Computed values

With PET-OMat-S (machine-learned potential), we obtain for GaPdRhNi (F4̄3m, No. 216) (+2% biaxial strain in the (001) plane) an average volume per atom of 13.7 Å³/atom. With r²SCAN, we obtain for AlCuSe₂ (Pmn2₁, No. 31) a crystal density of 4.728 g/cm³ and an avg. NN distance r_NN of 2.354 Å. In experiments on AlCuSe2 (chalcopyrite, I-42d), the density is 4.7 g/cm³. With mBEEF, we obtain for ZrCr₄Se₈ (P3̄m1, No. 164) (on the lattice of Cr4TiSe8) a net magnetic moment μ of 0.89 μB/atom. Calculations on GaInS₃ (P6₁, No. 169) (at 1.5 GPa) with r²SCAN (remark: doubtful: two programs disagree under PBEsol) yield a hole eff. mass (directional harmonic avg.) of 2.800 m0. With PBEsol+D3(BJ), we obtain for Bi₂Se₃ (P3̄m1, No. 164) an E_f of -0.38 eV per atom. In experiments on Bi2Se3 (R-3m), the formation enthalpy is -33.45 kcal/mol (298 K, thermochemical measurement). With HSE06, we obtain for GaInLi₂S₄ (I4̄2m, No. 121) a theoretical smallest direct gap of 3.186 eV and a median optical transition energy of 7.661 eV. Calculations on In₂Pd₃ (P3̄m1, No. 164) with r2SCAN-L yield an electronic density of states near the Fermi level (within about 0.2 eV) of 0.480 states/eV per atom. With PBEsol, we obtain for SnCoO₃ (R3̄, No. 148) (-2% uniaxial strain along [0001]) an electronic density of states near the Fermi level (within about 0.2 eV) of 0.707 states/eV per atom, an electron spin polarization in an energy window around E_F of -99.24 %, a maximum atom-resolved spin moment of 2.569 μ_B, an energy relative to the unstrained structure of 1.683 meV per atom and a uniaxial stress σ (positive in tension) of -2.612 GPa. With r²SCAN, we obtain for TiCu₂N₂ (P3̄m1, No. 164) an average volume per atom of 10.1 Å³/atom. Calculations on Pd₉MnV₂ (P4/mmm, No. 123) with HSE06 yield a net magnetic moment μ of 0.71 μB/atom. With HISS, we obtain for 1T-NbTe2 (P-3m1) an electronic density of states near the Fermi level (within about 0.2 eV) of 0.477 states/eV per atom and a mean magnitude of the group velocity on the Fermi surface of 6.001 10⁵ m/s. With PBEsol, we obtain for NiSr₃N₂O (P4/mmm, No. 123) (+1.5% biaxial strain in the (001) plane) an average volume per atom of 17.9 Å³/atom.